Calculated properties

formula; space group; method; formation enthalpy [eV per atom]
ErCs3F6; C2/m; r2SCAN+rVV10; -3.63